Simulation summary

According to r²SCAN+rVV10, NaZn2(SO3)2(OH)·H2O [P-1, #2] has a B/G ratio of 2.24, a longitudinal elastic wave velocity (vl) of 5.04 km s⁻¹, a transverse sound velocity of 2.67 km s⁻¹, a Debye sound velocity vD of 2.98 km s⁻¹, a Debye temperature θD of 401 K and a κL,min of 1.2 W/m-K. At the r2SCAN level, Sr3PdZn3 [C2/m, #12] shows a (ρλ)_max (worst transport axis) of 41.7 ×10⁻¹⁶ Ω m². According to r²SCAN+rVV10 shifted to the HSE06 gap, RaBrCl [Pnma, #62] has a n(0) of 1.83, a high-frequency dielectric constant ε∞ of 3.34, a refractive index n (λ = 589 nm) of 1.86, a zero-frequency electronic birefringence Δn(0) of 0.007, a double refraction for 589 nm light of 0.008 and an Abbe number of 40. At the r2SCAN level, Pb4Y3BiO14 [R-3m] shows a ΔE(VB1–VB2) of 0.00 eV. According to r²SCAN+rVV10 shifted to the HSE06 gap, C6H14Cl2Na2O9S2 [C2/c, #15] has a n(0) of 1.57, a high-frequency dielectric constant ε∞ of 2.45, a refractive index n (λ = 589 nm) of 1.58, a zero-frequency electronic birefringence Δn(0) of 0.064, a double refraction for 589 nm light of 0.068 and an Abbe number of 67. According to r2SCAN, CaMgNbO4F [C2/c, #15] has an E_form of -3.24 eV/atom. At the r2SCAN level, YMg2Ag2 [P-3m1] shows a volume of 23.2 A^3/atom. At the r2SCAN level, Cu3S2F2 [P21/c, #14] shows a C46 of -9.7 GPa. According to r2SCAN, Y6Rh5Cu [Cmmm, #65] has a Vzz at the Cu nucleus of 0.28 ×10²¹ V/m², an EFG asymmetry (Cu) of 0.16, a magnitude of CQ(Cu) of 1.51 MHz and a highest-frequency Cu NQR line of 0.757 MHz. At the r2SCAN level, Sc4MgRuGa2 [R-3m] shows an ε1 at 633 nm of 5.4 and an imaginary part of the dielectric constant at a wavelength of 633 nm of 24. According to r2SCAN, La2AgGa2 [C2/m] has a ⟨q_Bader⟩(La) of 1.36 e, a ⟨q_Bader⟩(Ag) of -0.84 e and a ⟨q_Bader⟩(Ga) of -0.94 e. According to r2SCAN, Mg15Bi [P-6m2, #187] has a mean imaginary part of the interband dielectric function from 800 to 2500 nm of 80. At the r2SCAN level, Pd2Zn5 [P4/mbm, #127] shows a computed bandgap of 0.00 eV. At the r2SCAN level, Nb3C2 [Fddd, #70] shows a Nb 4d PDOS at EF (states/eV/Nb atom) of 0.79 and a C 2p PDOS at EF (states/eV/C atom) of 0.097. At the r2SCAN level, Au3SnP7 [P21/m, #11] shows a ΔE(VB1–VB2) of 0.11 eV. At the r2SCAN level, UTeO6 [P21/c] shows a ⟨q_Bader⟩(U) of 3.14 e, a ⟨q_Bader⟩(Te) of 3.54 e and a ⟨q_Bader⟩(O) of -1.11 e. At the r2SCAN level, ordered OsAs1.5P0.5 [Pm, #6] shows an Os 5d electron count per atom (filled states) of 7.1, a DOS-weighted average of E − E_VBM over occupied Os 5d states of -2.63 eV, an As 4s electron count per atom (filled states) of 1.6, a DOS-weighted average of E − E_VBM over occupied As 4s states of -11.11 eV, an As 4p electron count per atom (filled states) of 3.3 and a DOS-weighted average of E − E_VBM over occupied As 4p states of -3.73 eV. According to r2SCAN, V2CoPd6 [Fmmm] has a Fermi-level density of states of 0.67 per eV per atom. At the r2SCAN level, ScIrIn2 [Cmcm] shows a Fermi-level density of states of 0.48 per eV per atom. According to r²SCAN+U, CoAl2O4 [Fd-3m] has a ⟨q_Bader⟩(Co) of 1.36 e, a ⟨q_Bader⟩(Al) of 2.58 e and a ⟨q_Bader⟩(O) of -1.63 e. According to r²SCAN + spin-orbit coupling, Na4BaBi2 [R-3m, #166] has a r2SCAN band gap with spin-orbit coupling of 0.23 eV. At the r2SCAN level, Ba8CaMg2 [Immm, #71] (remark: metallic, and in good metals electrons carry most of the heat) shows a B/G ratio of 1.95, a longitudinal elastic wave velocity (vl) of 2.27 km s⁻¹, a transverse sound velocity of 1.25 km s⁻¹, a Debye sound velocity vD of 1.39 km s⁻¹, a Debye temperature θD of 110 K and a κL,min of 0.19 W/m-K. According to r2SCAN, Cs5Au3F [I4/mcm] has a (ρλ)_max (worst transport axis) of 77.3 ×10⁻¹⁶ Ω m². According to r2SCAN, BaMg2AgAu [I4mm, #107] has a Ba 5p electron count per atom (filled states) of 6.0, a Ba 5p-band center vs. EF (occupied states) of -13.93 eV, an Ag 4d electron count per atom (filled states) of 9.9, an Ag 4d-band center vs. EF (occupied states) of -5.17 eV, an Au 5d electron count per atom (filled states) of 9.8 and an Au 5d-band center vs. EF (occupied states) of -4.83 eV.